DFT results

| Crystal | Symmetry | Case | Method | Remark | Result |
|---|---|---|---|---|---|
| 4H-SiC | P63mc | interstitial Ta, 4H polytype, charge +2, spin 1/2, about Cs symmetry, nucleus: C with 4 Si at 1.88 to 1.89 Å, 4.61 Å from the atom with the most spin, mean of 2 alike | r2SCAN on HSE06 geometries | in a test radical the isotropic part was over 25% off the all-electron value | isotropic HFCC for ¹³C 8.19 MHz; anisotropic ¹³C HFC A_aniso (A∥ = A_iso + 2A_aniso) 0.79 MHz |
| C | Fd-3m | Ru on C's site, charge -1, spin 1/2, about C3v symmetry, nucleus: C with 4 C at 1.52 to 1.55 Å, 3.8 Å from the atom with the most spin, mean of 3 alike | DD-PBE0 on HSE06 geometries | - | isotropic HFCC for ¹³C 44.2 MHz; anisotropic ¹³C HFC A_aniso (A∥ = A_iso + 2A_aniso) 2.18 MHz; spin-up minus spin-down electron count in the atom's Voronoi cell 0.024 electrons |